## 2H-MoSeS [P63mc], Ho on Mo's site
r2SCAN+rVV10 with HSE06 band edges results
remark: further charges may be stable; 4f levels left out
transition level above valence band (0/-1): 0.28 eV
transition level below conduction band (0/-1): 1.08 eV

## AuSeO$_{3}$Cl [P-1], V$_{\mathrm{O}}$, on the 2i (0.34, 0.65, 0.05) site
r2SCAN+rVV10 with HSE06 band edges results
remark: further charges may be stable
transition level above valence band (+2/+1): 0.46 eV
transition level below conduction band (+2/+1): 2.30 eV
transition level above valence band (+1/0): 0.65 eV
transition level below conduction band (+1/0): 2.11 eV

## BaSc2Te4 [Pnma], interstitial Te
r2SCAN+rVV10 with HSE06 band edges results
remark: further charges may be stable
transition level above valence band (0/-2): 1.00 eV
transition level below conduction band (0/-2): 0.04 eV

## AgYSe$_{2}$ [P2$_{1}$2$_{1}$2$_{1}$], V$_{\mathrm{Ag}}$
r2SCAN with HSE06 band edges results
transition level above valence band (0/-1): 0.03 eV
transition level below conduction band (0/-1): 2.03 eV

## double perovskite InBa$_{2}$SbO$_{6}$, N$_{\mathrm{O}}$
r2SCAN with HSE06 band edges results
transition level above valence band (+1/0): 1.31 eV
transition level below conduction band (+1/0): 1.31 eV
transition level above valence band (0/-1): 2.34 eV
transition level below conduction band (0/-1): 0.28 eV

## MgGeTeO$_{6}$ [P-31c], N$_{\mathrm{O}}$
DD-RSH-CAM results
transition level above valence band (+3/+2): 2.23 eV
transition level below conduction band (+3/+2): 4.36 eV
transition level above valence band (0/-1): 4.54 eV
transition level below conduction band (0/-1): 2.05 eV

## BaB$_{2}$F$_{8}$ [C2/m], H$_{\mathrm{i}}$
HSE06 results
transition level above valence band (+1/-1): 6.28 eV
transition level below conduction band (+1/-1): 4.34 eV

## xenotime YPO$_{4}$ [I4$_{1}$/amd], C$_{\mathrm{O}}$
HSE06 results
remark: further charges may be stable
transition level above valence band (+4/+2): 1.43 eV
transition level below conduction band (+4/+2): 6.40 eV
transition level above valence band (+2/0): 2.21 eV
transition level below conduction band (+2/0): 5.61 eV
transition level above valence band (0/-1): 4.14 eV
transition level below conduction band (0/-1): 3.69 eV